First-principles data

| Compound | Symmetry | Functional | Result |
|---|---|---|---|
| Y2CoGa2 | #12 | r2SCAN meta-GGA | net magnetization 0.00 μB per atom |
| ZnSnTeO6 | #150 | r2SCAN meta-GGA | n(Zn 3d) per atom summed over filled states 10; normalized first moment of the occupied Zn 3d projected density of states about the VBM -3.72 eV; n(Sn 5s) per atom summed over filled states 0.6; normalized first moment of the occupied Sn 5s projected density of states about the VBM -6.56 eV; n(Sn 5p) per atom summed over filled states 0.9; normalized first moment of the occupied Sn 5p projected density of states about the VBM -4.00 eV |